Calculations on Al(N(CH3)2)(Cp)(ads) → Al(Cp)(ads) + N(CH3)2(ads) on NiAl(100) (Al termination) with r2SCAN+rVV10//rev-vdW-DF2 (remark: the same calculation in rev-vdW-DF2 missed its lab check; an adsorbate's ring lies on the surface, and has nearly left its metal) yield an activation barrier relative to the adsorbed reactant of 1.13 eV.